DFT results

Compound & Case & Method & Remark & Result \\
\hline
initially bare NiSi(010), in the setting Pnma, whose b is the shortest axis, after adsorbing 14.2 S per nm² & reaction 1/2 S2(g) → S(surface), 1.13 nm² cell & RPBE//r²SCAN+rVV10 & not checked against measurements; a rebuilt layer, which a real surface needn't reach; the starting surface has a lower form & mean reaction energy between zero coverage and this coverage -1.43 eV; mean reaction energy between 10.6 nm⁻² and this coverage -1.39 eV \\
ruthenium (10-10) surface, bare before adsorption, with 2.2 × 10¹⁴ F atoms/cm² adsorbed & reaction F(g) → F(surface), lateral cell area of 0.92 nm² & r²SCAN+rVV10 & this method missed its lab check; not fully relaxed; r2SCAN+rVV10's magnetism here may be an artefact & mean reaction energy between zero coverage and this coverage -4.43 eV \\
initially bare α-Al2O3(1-102), after replacing 4.1 O per nm² by 2 F each & reaction O(surface) + F2(g) → 2 F(surface) + 1/2 O2(g), 1.22 nm² cell & r²SCAN+rVV10 & not checked against measurements; a rebuilt layer, which a real surface needn't reach & mean reaction energy between zero coverage and this coverage -5.45 eV \\
clean GaAs(110) surface after uptake of 11.8 Br atoms/nm² & reaction Br(g) → Br(surface), lateral cell area of 1.35 nm² & HSE06//r²SCAN+rVV10 & r2SCAN+rVV10 missed its lab check on metals; a rebuilt layer, which a real surface needn't reach & mean reaction energy between zero coverage and this coverage -2.29 eV \\
initially bare β-Si3N4(10-10), after replacing 1.5 N per nm² by 3 Br each & reaction N(surface) + 3 HBr(g) → 3 Br(surface) + NH3(g), 1.32 nm² cell & rev-vdW-DF2//r²SCAN+rVV10 & not checked against measurements; a rebuilt layer, which a real surface needn't reach & mean reaction energy between zero coverage and this coverage -5.24 eV; mean reaction energy between 0.8 nm⁻² and this coverage -3.43 eV \\
initially adsorbate-free monoclinic ZrO2(001) (restructured, HF uptake of 0.9 molecules nm⁻²) & reaction HF(g) → HF(surface, split or whole), lateral cell area of 1.07 nm² & rev-vdW-DF2//r²SCAN+rVV10 & not checked against measurements & mean reaction energy between zero coverage and this coverage -2.49 eV \\
dimerized Ge(100)-(2×1) surface with one H per dimer atom, after 3.1 O/nm² are adsorbed & reaction H2O(g) → O(surface) + H2(g), lateral cell area of 1.28 nm² & HSE06//r²SCAN+rVV10 & r2SCAN+rVV10 missed its lab check on metals; a rebuilt layer, which a real surface needn't reach & mean reaction energy between zero coverage and this coverage 0.05 eV \\
rhodium (111) surface, bare before adsorption, with 4.0 × 10¹⁴ Cl atoms/cm² adsorbed & reaction Cl(g) → Cl(surface), lateral cell area of 0.75 nm² & r²SCAN+rVV10 & this method missed its lab check; r2SCAN+rVV10's magnetism here may be an artefact & mean reaction energy between zero coverage and this coverage -3.75 eV \\
gold (111) surface, bare before adsorption, with 13.7 × 10¹⁴ F atoms/cm² adsorbed & reaction HF(g) → F(surface) + 1/2 H2(g), lateral cell area of 0.87 nm² & r²SCAN+rVV10 & this method missed its lab check; a rebuilt layer, which a real surface needn't reach & mean reaction energy between zero coverage and this coverage 1.03 eV \\
S/4H-SiC(11-20) at 14.9 S per nm², starting from the bare surface & reaction S(g) → S(surface), lateral cell area of 1.07 nm² & RPBE//r²SCAN+rVV10 & r2SCAN+rVV10 missed its lab check on metals; a rebuilt layer, which a real surface needn't reach & mean reaction energy between zero coverage and this coverage -3.32 eV \\
fluorinated anatase TiO2(101), with 5.2 terminal F and 5.2 bridging F per nm², after adsorbing 1.7 HF per nm² & reaction HF(g) → HF(surface, split or whole), 1.16 nm² cell & HSE06//r²SCAN+rVV10 & not checked against measurements; a rebuilt layer, which a real surface needn't reach & mean reaction energy between zero coverage and this coverage -0.47 eV; mean reaction energy between 0.9 nm⁻² and this coverage -0.88 eV \\
silver (111) surface, bare before adsorption, with 6.9 × 10¹⁴ F atoms/cm² adsorbed & reaction F(g) → F(surface), lateral cell area of 0.86 nm² & rev-vdW-DF2//r²SCAN+rVV10 & r2SCAN+rVV10 missed its lab check & mean reaction energy between zero coverage and this coverage -3.57 eV \\
(010) surface of α-MoO3 with 1.5 HCl per nm² adsorbed on the clean surface & reaction HCl(g) → HCl(surface, split or whole), lateral cell area of 1.29 nm² & r²SCAN+rVV10 & not checked against measurements; the slab may be too thin & mean reaction energy between zero coverage and this coverage -0.23 eV; mean reaction energy between 0.8 nm⁻² and this coverage -0.26 eV \\
AlN(0001) with F:Al(top) = 3:4 after 1.0 HF per nm² have adsorbed & reaction HF(g) → HF(surface, split or whole), lateral cell area of 1.00 nm² & RPBE//r²SCAN+rVV10 & not checked against measurements; a rebuilt layer, which a real surface needn't reach; the polar slab has an unscreened field & mean reaction energy between zero coverage and this coverage -1.10 eV \\
aluminum (100) surface, bare before adsorption, with 12.6 × 10¹⁴ S atoms/cm² adsorbed & reaction 1/2 S2(g) → S(surface), lateral cell area of 1.27 nm² & r²SCAN+rVV10 & this method missed its lab check; a rebuilt layer, which a real surface needn't reach & mean reaction energy between zero coverage and this coverage -2.67 eV; mean reaction energy between 9.4 nm⁻² and this coverage -2.80 eV \\
GaN(0001) with 7.6 × 10¹⁴ HCl/cm² adsorbed on an initial termination of 75% Ga–NH2 and 25% Ga–NH3 & reaction HCl(g) → HCl(surface, split or whole), lateral cell area of 1.05 nm² & HSE06//r²SCAN+rVV10 & not checked against measurements; a rebuilt layer, which a real surface needn't reach; the polar slab has an unscreened field & mean reaction energy between zero coverage and this coverage -1.32 eV; mean reaction energy between 5.7 nm⁻² and this coverage -1.01 eV \\